First-principles data

| compound | functional | ρph(300 K) along the most conductive axis [micro-ohm cm] | average transport spin polarization P (phonon scattering only) [%] | unsigned mean current spin polarisation with phonon scattering alone [%] | maximum current spin polarization in any direction (electron–phonon scattering only) [%] |
|---|---|---|---|---|---|
| CsCl-type FeCo | GGA-PBEsol | 2.44 | 94 | 94 | 94 |